| crystal | symmetry | case | theory | remark | result | observed |
|---|---|---|---|---|---|---|
| 2H-ZnS | - | +6.75% [1-100]/[0001] shear strain | r²SCAN | - | lowest Γ-point phonon frequency excluding acoustic modes (imaginary reported as negative) 71.81 cm⁻¹ | - |
| AgMg2BaSi | I4mm, No. 107 | - | r²SCAN | - | cell parameter a 4.580 Å; c lattice constant 12.02 Å; volumetric mass density 4.240 g/cm^3; mean nearest-neighbour distance 2.874 Å | - |
| AlNbTi2C2 | P63mc, No. 186 | - | rev-vdW-DF2 | - | ΔEf -0.78 eV atom⁻¹ | - |
| ScLuAs2O8 | I-4m2, No. 119 | - | mBJ | - | conduction-band effective mass 0.89 m_e | - |
| TiGeSi | Cmmm | - | HISS+SOC | - | calculated band-gap energy 0.00 eV | - |
| Sc2MgGeO6 | R-3, No. 148 | - | GGA-PBEsol | - | atomic volume 10.6 A^3/atom | - |
| As4S3O | P1, No. 1 | +3% biaxial strain parallel to (001) | HSE06+D3(BJ) | - | atomic volume 21.6 A^3/atom | - |
| tetragonal BaO2 | I4/mmm, No. 139 | +1.5% [001]/[110] shear strain | vdW-DF-cx | - | calculated band-gap energy 2.12 eV | - |
| Au2EuSrP2 | Imm2, No. 44 | - | PET-OMat-S (machine-learned potential) | - | atomic volume 23.0 A^3/atom | - |
| Ru3NbTaZr | P4mm, No. 99 | - | MACE-MPA-0 (machine-learned potential) | - | K0 195 GPa | - |
| MgK2I4 | I4/mmm, No. 139 | - | ωB97X | - | calculated lowest direct band-gap energy E_dir 8.325 eV | - |
| Mg3Cd2ZnS6 | P-4m2 | - | r²SCAN | - | conduction-band effective mass 0.24 m_e | - |
| Ti2MgO5 | Cmcm, No. 63 | at the lattice parameters of MgHf2O5 | HSE06+BSE | - | exciton binding energy (lowest direct state) 0.792 eV; E_opt (first bright exciton) 3.522 eV; RI at 589 nm (incl. excitons) 2.305 | unstrained Ti2MgO5 (Cmcm): refractive index 2.11 (at 589 nm, least principal value) |
| SnZrBa2N4 | I-4, No. 82 | - | optB88-vdW | - | atomic volume 19.8 A^3/atom | - |
| V3S2Se3Te | Cm, No. 8 | - | rVV10 | - | magnetic moment per atom 0.27 μ_B/atom | - |
| YCdRbBr3Cl3 | P1, No. 1 | - | optB88-vdW | doubtful: it relaxed to a cell whose proportions differ from the given one's by over 8% | conduction-band effective mass 0.56 m_e | - |